Computed values

We ran RPBE//rev-vdW-DF2 on the surface reaction Al(CH₃)BrCl_ads → AlBrCl_ads + CH₃_ads on Al₃Ta(110), Al termination (remark: the saddle has no imaginary mode on a rigid slab) and found that its barrier height from the adsorbed reactant to the transition state is 0.81 eV and its TS energy vs. gas-phase reactant is -0.36 eV.

We ran rev-vdW-DF2//r2SCAN+rVV10 on the reaction [C6H4N3]H* + Hf(NMe2)4 → [C6H4N3]Hf(NMe2)3* + HNMe2 (Hf(NMe2)4 = tetrakis(dimethylamido)hafnium) at a full inhibitor layer of benzotriazole (bound by benzotriazole → C6H5N3*; 1.9 per nm²) on bare Ru(0001) (1.57 nm² cell) (remark: not checked against measurements) and found that its reaction energy with the products still adsorbed, referenced to the separated reactants is -1.14 eV and its reaction energy to the fully separated products, referenced to the separated reactants is -0.97 eV.

We ran r2SCAN-D4//ωB97X-D3(BJ) on the homogeneous gas-phase silylation step SiCl(CH₃)₃ + SiH₄ → CH₃Si(CH₃)₂SiH₃ + HCl (remark: not checked against measurements) and found that its ΔH of reaction at 298 K is 118.2 kJ/mol.

When the reaction N-H* + MoCl5 → N-MoCl4* + HCl on AlN(0001) with 0.75 ML NH₂ + 0.25 ML NH₃ on the surface Al atoms (1.00 nm² periodic slab, gas held at 10 Pa) is calculated with transition-state theory on HSE06-D3(BJ)//r2SCAN+rVV10 (remark: r2SCAN+rVV10 missed its lab check on sticking probabilities; a lower path may exist; a proton moves first, over the path's highest saddle; other bonds change too; the polar slab has an unscreened field), the log10(k_rev/s⁻¹) at 250 °C is -5.3 and the log10 of the reactive sticking probability at 250 °C is -2.7.

When the etch step (*O)(*Si)(*SiF)SiF + F(g) → (*Si)(*SiF)SiF2 + *O• (F• breaking the Si-O back bond, from the Si side; O inserted in one of its back bonds) on Si(100)-(2×1) surface with every surface dimer terminated by one F per atom (A = 1.18 nm² per surface cell) is calculated with HSE06-D3(BJ)//r2SCAN+rVV10 with a ωB97M-V cluster correction (remark: not checked against measurements; other bonds change too), the energy of reaction, separated reactants to product is -2.74 eV.

We ran ωB97M-V//PBE0-D3(BJ) on the gas-phase reaction Mo2O4I4 → 2 MoO2I2 (remark: not checked against measurements) and found that its enthalpy of dissociation at 298 K is 25.7 kJ/mol.

We ran HSE06 on r2SCAN geometries on an O atom (bonded to 3 In and 1 Ga; 3.41 Å from the defect) at interstitial H (charge -1; as H on metal; nearest metals Zn at 1.7 Å, In at 1.8 Å, Ga at 2.8 Å, In at 3.2 Å and Zn at 3.2 Å) in amorphous oxide with a metal composition of In:Ga:Zn = 1:3:2 (remark: such values missed their lab check; a learned potential made the glass; the structure isn't a minimum in HSE06; usually not the lowest form at this charge) and found that its ¹⁷O C_Q is -2.14 MHz.

We ran transition-state theory on RPBE with r2SCAN+rVV10's prefactor on a single Cu adatom on W(110) with Sn in a quarter of its top layer (remark: not checked against measurements; the added element's arrangement is assumed) and found that its jump rate per path along the easiest diffusion direction at 25 °C is 27 s⁻¹, its jump rate per path along the easiest diffusion direction at 100 °C is 4700 s⁻¹, its jump rate per path along the easiest diffusion direction at 250 °C is 1.7e+06 s⁻¹ and its jump rate per path along the easiest diffusion direction at 400 °C is 4.4e+07 s⁻¹.

When an O atom (bonded to 1 In, 1 Ga and 2 Zn; 2.50 Å from the defect) at an O vacancy holding one H (charge +1; as H on metal; the missing O was bonded to 3 In and 1 Zn; nearest metals Zn at 2.1 Å, In at 2.1 Å, In at 2.6 Å, In at 2.8 Å and Ga at 3.0 Å) in amorphous InGaZnO₄ is calculated with r2SCAN (remark: not checked against measurements; a learned potential made the glass; the structure isn't a minimum in HSE06; without the cell's charged background, about 0.2 eV higher per unit of positive charge; with the core hole its sign may differ), the initial-state O 1s binding energy relative to the average for oxygen in the defect-free film is 0.12 eV and the O 1s binding energy shift in the initial-state approximation, relative to the same atom without the defect is 0.03 eV.

We ran transition-state theory on r2SCAN+rVV10 on one HCl molecule in amorphous Si₃₆F₈O₆₈ representing fluorosilicate glass (SiOF) with 7 at.% F (remark: not checked against measurements; the glass is a bond-switching model; uncertain by an order of magnitude or more; a real film may be far more permeable) and found that its base-10 logarithm of the dilute-gas permeability P in mol/(m s Pa) at 200 °C, median across 5 cells is -21.9, its base-10 logarithm of the dilute-gas permeability P in mol/(m s Pa) at 400 °C, median across 5 cells is -19.8 and its base-10 logarithm of the dilute-gas permeability P in mol/(m s Pa) at 900 °C, median across 5 cells is -17.6.

We ran PBEsol (partly with r2SCAN force constants) + T-matrix and Boltzmann transport on a Zr substitutional on Ge in zincblende GeSi (ordered host, charge-neutral defect with zirconium relaxed off-center, defect density 1E20/cm³) (remark: the same calculation in r2SCAN missed its lab check; from a small supercell, whose images affect the defect strongly; the real, disordered material conducts heat much less well) and found that its 300 K lattice thermal conductivity with phonon MFPs boundary-limited to 20 nm is 6.54 W/(m K), its 300 K lattice thermal conductivity with phonon MFPs boundary-limited to 100 nm is 12.0 W/(m K) and its 300 K lattice thermal conductivity with phonon MFPs boundary-limited to 1000 nm is 20.6 W/(m K).

We ran ωB97M-V/C-PCM//B3LYP-D4 with no outer waters on the reaction [Ni(H₂O)₆]²⁺ + C₃H₃N₂⁻ ⇌ [Ni(C₃H₄N₂)(OH)(H₂O)₄]⁺ + H₂O in aqueous solution (ligand, in any protonation state: pyrazole) (remark: the same calculation in ωB97M-V/SMD missed its lab check) and found that its log10 of the association constant at 25 °C is 16.5.